First-principles data

optB88-vdW run on Bi₂AuY (space group P4/mmm, #123), lead at the bismuth position, on 1 of 16 sublattice sites (remark: doubtful: it includes the strain energy of another functional's geometry) finished: substitution energy = -0.03 eV
MACE-MPA-0 (machine-learned potential) run on Cu₄Ag₃ (space group R3, #146), neutral missing copper atom (site 1 of 2), 28-atom supercell, Ag-rich conditions finished: formation energy = 0.86 eV
PET-OMat-S (machine-learned potential) run on CdSn₂Te₃ (space group Fmmm, #69) finished: volume = 31.5 Å³/atom
PET-MAD-S 1.6 (machine-learned potential) run on ScZrIrAg (space group F-43m), (110) surface, 4.7 Å film finished: surface energy = 1.33 J/m2
hybrid DFT (HSE06) run on stannite HgCu₂GeTe₄(100) surface (space group I-42m, #121), t_film = 9.2 Å finished: calculated smallest direct gap = 0.539 eV
MACE-MPA-0+D3(BJ) (machine-learned potential) run on US₂Cl₂ (space group R-3m, #166) finished: volume = 28.7 Å³/atom
hybrid DFT (HSE06) run on AlZr₂Sc (space group P4/mmm, #123), neutral nitrogen interstitial defect, pure-element reservoirs, 32-atom supercell (remark: doubtful: it includes the strain energy of another functional's geometry) finished: formation energy = -3.92 eV
r2SCAN+SOC run on Sn₄Rh(100) surface (space group P4/nbm, #125), t_film = 12.6 Å (remark: doubtful: it includes the strain energy of another functional's geometry) finished: surface energy = 0.90 J/m2
hybrid DFT (HSE06) run on Zn₆W (space group Fm-3m, #225), magnesium at the zinc position, on 1 of 24 sublattice sites finished: density of states within about 0.4 eV of the Fermi level = 0.413 states/eV per atom
DFT (r2SCAN) run on CrHfCN (space group Cm), Mn substituting for Cr, 1 in 8 finished: lattice constant a = 5.446 Å, lattice constant b = 3.154 Å, lattice constant c = 5.294 Å, mean distance from the doped site to its 6 nearest neighbours = 2.169 Å, change in volume per atom = 0.041 %
HISS+SOC run on VHfTaC3 (space group I4mm), (100) surface, 6.3 Å film finished: calculated band gap = 0.00 eV
DFT (r2SCAN) run on Cu2FeAlO4 (space group P-3m1), (11-20) surface, 7.0 Å film finished: ionization energy = 4.76 eV
DFT-PBEsol run on VTiSrO₅ (space group C2/c, #15), neutral missing oxygen atom (site 3 of 3), pure-element reservoirs, 32-atom supercell finished: formation energy = 5.36 eV
BLYP run on Ag₂Pd₇Ba₃ (space group C2/m, #12), zinc at the silver position, on 1 of 6 sublattice sites (remark: doubtful: it includes the strain energy of another functional's geometry) finished: substitution energy = -0.63 eV
DFT (LDA) run on TiV5Sb2 (space group P-4m2) finished: density of states within about 0.4 eV of the Fermi level = 1.173 states/eV per atom
DFT-PBEsol run on Bi₅Ba₈Te (space group I-4, #82), antimony at the bismuth position (site 2 of 2), on 1 of 10 sublattice sites finished: substitution energy = -0.23 eV
BEEF-vdW run on trisilver arsenate (space group P-43n, #218), copper at the arsenic position, on 1 of 4 sublattice sites finished: density of states within about 0.4 eV of the Fermi level = 0.601 states/eV per atom, net spin moment of the cell = 0.002 μB, largest spin moment on one atom = 0.001 μB
DFT (r2SCAN) run on HfNi3Zn2 (space group P-3m1), Cu substituting for Zn (next to 3 Hf, 8 Ni and 3 Zn), 1 in 12 finished: lattice constant a = 4.159 Å, lattice constant c = 10.33 Å, mean distance from the doped site to its 14 nearest neighbours = 2.707 Å, change in volume per atom = -0.374 %
DFT (r2SCAN) run on SnAu₂Mg(110) surface (space group Fm-3m, #225), t_film = 9.5 Å finished: mean distance to the nearest neighbour = 2.873 Å, distance between the film's outermost nuclei = 7.261 Å, shortest distance between two atoms = 2.837 Å
DFT-PBEsol run on Ti3Ge (space group Cmcm), (100) surface, 9.0 Å film finished: work function = 3.32 eV
r2SCAN+D3(BJ)-ATM run on Mo₃NbSe₇Te (space group P1, #1) finished: density of states within about 0.4 eV of the Fermi level = 0.354 states/eV per atom
MS-PBEl run on Sn₃Cu₈Sc (space group P3m1, #156) finished: density of states within about 0.4 eV of the Fermi level = 0.354 states/eV per atom
hybrid DFT (HSE06) run on Sn₂Cu₃Pd₃ (space group Pmm2, #25), neutral antisite palladium on the copper sublattice (site 1 of 2), 32 atoms per supercell finished: density of states within about 0.4 eV of the Fermi level = 0.274 states/eV per atom
DFT (r2SCAN) run on Au₂Ti(101) surface (space group I4/mmm, #139), t_film = 9.5 Å finished: net magnetic moment = 0.32 μB/atom